First-principles data

We ran r2SCAN on SrTiV2O8 [C2/c] and found that its nearest neighbours (V–O) is 1.65 Å, its nearest neighbours (Ti–O) is 1.92 Å and its nearest neighbours (Sr–O) is 2.57 Å. When LiHfIrSi [F-43m] is calculated with r2SCAN, the nearest neighbours (Hf–Ir) is 2.66 Å, the nearest neighbours (Li–Hf) is 2.66 Å and the nearest neighbours (Li–Si) is 2.66 Å. We ran r2SCAN on TiPd3Zn2 [P4/mmm] and found that its nearest neighbours (Pd–Zn) is 2.63 Å and its nearest neighbours (Ti–Pd) is 2.76 Å. We ran r²SCAN+rVV10 on RbBaPSe4 [P21/m] and found that its nearest neighbours (P–Se) is 2.19 Å, its nearest neighbours (Ba–Se) is 3.24 Å and its nearest neighbours (Rb–Se) is 3.52 Å. When Fe4B3 [C2/c] is calculated with r2SCAN, the nearest neighbours (B–B) is 1.80 Å and the nearest neighbours (Fe–B) is 2.04 Å. When C [P63/mmc] is calculated with r²SCAN+rVV10, the nearest neighbours (C–C) is 1.42 Å. We ran r2SCAN on BiAlO3 [R-3c] and found that its nearest neighbours (Al–O) is 1.91 Å and its nearest neighbours (Bi–O) is 2.37 Å. We ran r2SCAN on ScZnAl [P-6m2] and found that its nearest neighbours (Zn–Al) is 2.52 Å and its nearest neighbours (Sc–Zn) is 2.99 Å. When LiRhIn2 [Fm-3m] is calculated with r2SCAN, the nearest neighbours (Li–In) is 2.80 Å and the nearest neighbours (Rh–In) is 2.80 Å. We ran r2SCAN on CdAlRhS4 [P4_122] and found that its nearest neighbours (Rh–S) is 2.39 Å, its nearest neighbours (Al–S) is 2.42 Å and its nearest neighbours (Cd–S) is 2.49 Å. When Hf6CoZn5 [Immm] is calculated with r2SCAN, the nearest neighbours (Hf–Co) is 2.78 Å and the nearest neighbours (Hf–Zn) is 2.81 Å. When Cs4RbTlBi2 [P-6m2] is calculated with r²SCAN+rVV10, the nearest neighbours (Rb–Bi) is 3.59 Å, the nearest neighbours (Tl–Bi) is 3.59 Å and the nearest neighbours (Cs–Cs) is 3.94 Å. When Ti3Pd5 [P4/mmm] is calculated with r2SCAN, the nearest neighbours (Ti–Pd) is 2.61 Å and the nearest neighbours (Pd–Pd) is 2.73 Å. When Cs2KAcCl6 [P21/c] is calculated with r²SCAN+rVV10, the nearest neighbours (Ac–Cl) is 2.86 Å, the nearest neighbours (K–Cl) is 3.02 Å and the nearest neighbours (Cs–Cl) is 3.46 Å. When SrAu2In2 [I4/mmm] is calculated with r2SCAN, the nearest neighbours (Au–Au) is 2.74 Å, the nearest neighbours (Au–In) is 2.82 Å and the nearest neighbours (Sr–Au) is 3.47 Å. When Ag2AuSn [I-4m2] is calculated with r2SCAN, the nearest neighbours (Ag–Ag) is 2.95 Å, the nearest neighbours (Ag–Au) is 2.95 Å and the nearest neighbours (Ag–Sn) is 2.95 Å. We ran r²SCAN+U on ZnNiMnO(PO4)2 [Pnma] and found that its nearest neighbours (P–O) is 1.51 Å, its nearest neighbours (Mn–O) is 1.73 Å, its nearest neighbours (Ni–O) is 1.95 Å and its nearest neighbours (Zn–O) is 1.98 Å. When Sc4PdIn3 [P4/mmm] is calculated with r2SCAN, the nearest neighbours (Sc–Pd) is 2.83 Å and the nearest neighbours (Sc–In) is 3.13 Å. When C10H15ClN4O2S [P-1] is calculated with r²SCAN+rVV10, the nearest neighbours (H–O) is 0.98 Å, the nearest neighbours (H–N) is 1.03 Å, the nearest neighbours (C–H) is 1.08 Å, the nearest neighbours (C–N) is 1.29 Å, the nearest neighbours (C–O) is 1.33 Å and the nearest neighbours (C–C) is 1.38 Å. When Pt2FeAl [Pmmn] is calculated with r2SCAN, the nearest neighbours (Pt–Al) is 2.66 Å and the nearest neighbours (Pt–Fe) is 2.66 Å. We ran r2SCAN on Ru2CrSi [P4/mmm] and found that its nearest neighbours (Ru–Cr) is 2.55 Å and its nearest neighbours (Ru–Si) is 2.55 Å. When La3Cu9Zn2 [Immm] is calculated with r2SCAN, the nearest neighbours (Cu–Cu) is 2.45 Å, the nearest neighbours (Cu–Zn) is 2.53 Å and the nearest neighbours (La–Cu) is 2.95 Å. We ran r2SCAN on RhCu3 [C2/m] and found that its nearest neighbours (Cu–Cu) is 2.54 Å and its nearest neighbours (Rh–Cu) is 2.58 Å. When ThPdPH [P-6m2] is calculated with r2SCAN, the nearest neighbours (Pd–H) is 2.01 Å, the nearest neighbours (Pd–P) is 2.45 Å and the nearest neighbours (Th–H) is 2.45 Å. We ran r2SCAN on ScZrAu [Cmcm] and found that its nearest neighbours (Zr–Au) is 2.87 Å and its nearest neighbours (Sc–Au) is 2.94 Å. When NiGaF6 [R-3] is calculated with r²SCAN+U, the nearest neighbours (Ga–F) is 1.89 Å and the nearest neighbours (Ni–F) is 1.90 Å. We ran r²SCAN+rVV10 on P3BrCl14 [I4/m] and found that its nearest neighbours (P–Cl) is 1.96 Å and its nearest neighbours (Br–Cl) is 3.40 Å. When ZrMn4As2 [P4_2/mnm] is calculated with r2SCAN, the nearest neighbours (Mn–As) is 2.43 Å and the nearest neighbours (Zr–As) is 2.89 Å. We ran r2SCAN on Heusler Ru2MnGe and found that its nearest neighbours (Ru–Ge) is 2.59 Å and its nearest neighbours (Ru–Mn) is 2.59 Å. We ran r2SCAN on Ca2Cu3AuAl4 [P-4m2] and found that its nearest neighbours (Cu–Al) is 2.45 Å, its nearest neighbours (Au–Al) is 2.53 Å and its nearest neighbours (Ca–Cu) is 3.19 Å. When LaV2Al20 [Fd-3m] is calculated with r2SCAN, the nearest neighbours (V–Al) is 2.57 Å, the nearest neighbours (Al–Al) is 2.70 Å and the nearest neighbours (La–Al) is 3.14 Å. When RbTl2TmCl6 [R-3] is calculated with r²SCAN+rVV10, the nearest neighbours (Tm–Cl) is 2.59 Å, the nearest neighbours (Rb–Cl) is 3.18 Å and the nearest neighbours (Tl–Cl) is 3.21 Å.